Calculated properties

amorphous Si2N2O surface terminated with 1.7 NH2, 3.4 OH and 3.4 NH groups per nm², reaction O-H* + GeH4 → O-GeH3* + H2, 1.18 nm² surface unit cell, gas-phase pressure of 10 Pa
functional: transition-state theory on rev-vdW-DF2//r2SCAN+rVV10
remark: not checked against measurements; its edge-sharing tetrahedra may be unusually reactive; one patch of a glass that a learned potential made; the slab has a lower form
decadic logarithm of the rate constant for release of the gaseous product from the surface in s⁻¹ at 250 °C: 12.2

amorphous TiO2 with 4.1 OH per nm², reaction O-H* + HfCl4 → O-HfCl3* + HCl at a full inhibitor layer of acetic acid (bound by AcOH + OH* → C2H3O2* + H2O; 4.1 per nm²), less one molecule per cell,, 1.46 nm² cell, gas at 10 Pa
functional: transition-state theory on r2SCAN+rVV10
remark: not checked against measurements; one patch of a glass that a learned potential made; with estimated vibrations
decadic logarithm of the rate constant for release of the gaseous product from the surface in s⁻¹ at 250 °C: 13.0
log10 of the reactive sticking coefficient at 250 °C: 0.0

clean (111) surface of copper, reaction C2H5O* → C2H4O + H* at a full inhibitor layer of ethanol (bound by EtOH → C2H5O* + ½ H2; 4.7 per nm²), in-plane cell area 1.48 nm²
functional: transition-state theory on r2SCAN+rVV10
remark: this method missed its lab check on layers' densities and losses
decadic logarithm of the rate constant for release of the gaseous product from the surface in s⁻¹ at 250 °C: 12.5

amorphous SiO2 with 4.1 OH per nm², reaction Ru(tmm)(CO)3 → Ru(tmm)(CO)2* + CO (Ru(tmm)(CO)3 = tricarbonyl(trimethylenemethane)ruthenium) at a full inhibitor layer of (dimethylamino)trimethylsilane (bound by SiMe3(NMe2) + H* → SiC3H9* + C2H7N; 2.8 per nm²), less one molecule per cell,, 1.45 nm² cell, gas at 10 Pa
functional: transition-state theory on r2SCAN+rVV10
remark: not checked against measurements; one patch of a glass that a learned potential made; the slab has a lower form; with estimated vibrations
decadic logarithm of the rate constant for release of the gaseous product from the surface in s⁻¹ at 250 °C: 12.9
log10 of the reactive sticking coefficient at 250 °C: -18.5